Simulation summary

Au6CuSn (P4/mmm), 119Sn Mössbauer spectrum; DFT (r2SCAN); Sn isomer shift relative to CaSnO3 or SnO2: 2.19 mm/s; ΔE_Q(Sn): -0.19 mm/s; zz component of the Sn electric-field-gradient tensor in its principal axis system: 2.27 ×10²¹ V/m²; EFG asymmetry parameter η at the Sn site: 0.00
IrSnY2 (P21/m), 119Sn Mössbauer spectrum; DFT (r2SCAN); Sn isomer shift relative to CaSnO3 or SnO2: 1.86 mm/s; ΔE_Q(Sn): -1.17 mm/s; zz component of the Sn electric-field-gradient tensor in its principal axis system: 14.0 ×10²¹ V/m²; EFG asymmetry parameter η at the Sn site: 0.24
As2Rh9Sn3Y3 (P-62m), 119Sn Mössbauer spectrum; DFT (r2SCAN); Sn isomer shift relative to CaSnO3 or SnO2: 1.45 mm/s; ΔE_Q(Sn): -0.02 mm/s; zz component of the Sn electric-field-gradient tensor in its principal axis system: 0.175 ×10²¹ V/m²; EFG asymmetry parameter η at the Sn site: 0.90
CSn3Y5 (P63/mcm), 119Sn Mössbauer spectrum; DFT (r2SCAN); Sn isomer shift relative to CaSnO3 or SnO2: 1.86 mm/s; ΔE_Q(Sn): -1.36 mm/s; zz component of the Sn electric-field-gradient tensor in its principal axis system: 15.6 ×10²¹ V/m²; EFG asymmetry parameter η at the Sn site: 0.55